DFT results

Compound	Space group	Case	Functional	Surface energy [J/m²]
YGe3	Cmcm	(021) facet	DFT-LDA	1.1
Ag4PbMg13In2Te20	I-4	(100) facet	r2SCAN meta-GGA	0.5
LuRhO3	Pnma	(001) surface	r2SCAN meta-GGA	1.9
KTlTa2Te2O12	Imm2	(100) facet	r2SCAN meta-GGA	1.1